First-principles data

Crystal, Case, Theory, Remark, Result
InF₃(01-12), "reaction In* + DME(g) → In(DME)* (DME = 1,2-dimethoxyethane) at a top In atom (originally bonded to 6 F), periodic surface cell, 1.17 nm² in area", HSE06-D3(BJ)//r²SCAN+rVV10, not checked against measurements, reaction energy of the ligand's uptake -1.11 eV
SiH₂I₂* dissociation to SiH₂I* and I* on the Co/Si-terminated CoSi(100) surface at a preadsorbed Co coverage of 20.5 nm⁻², slab area 1.17 × 10⁻¹⁴ cm² per cell, harmonic transition-state theory on rev-vdW-DF2, this method missed its lab check on clean surfaces' barriers; an adsorbed state may be short-lived; further bonds break past the saddle, "log10 of the backward rate constant in s⁻¹ (300 °C, per site at unit coverages) -9.9"